compound	symmetry	case	method	quadrupole interaction constant eQV_zz/h for zirconium-91 [MHz]	atomic spin population (Voronoi partitioning) [electrons]
monoclinic ZrO2	P21/c	C on O's site next to Si on Zr's site, charge +3, spin 1/2, on the O site with 3 Zr at a mean 2.09 Å, about C1 symmetry, nucleus: Zr with 7 O at 2.05 to 2.46 Å, 3.21 Å from the atom with the most spin	r²SCAN on HSE06 geometries	-36.5	0.016